DFT results

crystal & space group & system & method & result \\
\hline
YCrTeO6 & P-31c & temp. 300 K & r²SCAN+U & frequency at 50% cumulative lattice thermal conductivity for 100 nm grains 98 cm⁻¹; frequency at 90% cumulative lattice thermal conductivity for 100 nm grains 260 cm⁻¹ \\
CoIn2SnO6 & R3 & - & r²SCAN+U and HSE06 & high-frequency dielectric constant ε∞ 4.16; ε_ion 7.59; n 2.04; linear birefringence 0.056; optical reflectivity at photon energies below Eg 0.117; electronic polarizability volume 14.8 Å³ per formula unit \\